- aqueous [Hf(NCS)(OH)3(H2O)2], distorted octahedral, singlet, ligand bound by 1 N; ligand, in any protonation state: thiocyanate: B3LYP-D4/C-PCM with no outer waters Hf–N(ligand) distance 2.219 Å, shortest hafnium–hydroxide bond length 1.994 Å, maximum Hf–OH bond distance 2.011 Å, Hf–OH₂ distance 2.331 Å